According to PET-MAD-S 1.6 (machine-learned potential), Tl3ClBr2 (space group P-6m2) (+2.4% biaxial strain in the (0001) plane) has a total energy per atom referenced to zero strain of 2.824 meV/atom and a mean in-plane stress σ$_∥$ (positive = tensile) of 0.514 GPa.
According to DFT (PBE), B20 ruthenium monosilicide (+1.5% biaxial strain in the (110) plane, other dimensions held) has a total energy per atom referenced to zero strain of 8.699 meV/atom and a mean in-plane stress σ$_∥$ (positive = tensile) of 6.750 GPa.